compound  space group  case  theory  result
TiSi₂  Fddd  bound O–vacancy pair, with the vacancy on the Si site,, O coordinated by 1 Si and 2 Ti  r2SCAN  shortest O-Si distance 1.74 Å; shortest O-Ti distance 1.91 Å; distance of O from the nearest ideal Si site (a vacated one) 1.29 Å
Ni₂Si  Pnma  bound O–vacancy pair, with the vacancy on the Si site,, O coordinated by 1 Si and 4 Ni  r2SCAN  shortest O-Si distance 1.70 Å; shortest O-Ni distance 1.96 Å; distance of O from the nearest ideal Si site (an occupied one) 1.54 Å; distance of O from the nearest vacated Si site 1.7 Å
O_i at the (011) twin boundary in NiSi (MnP structure)  -  1.51 at/nm² of solute  r2SCAN  shortest O-Si distance 1.65 Å; shortest O-Ni distance 1.97 Å; Bader charge of the O solute -1.43 e; expansion normal to the boundary, relative to the clean one 0.17 Å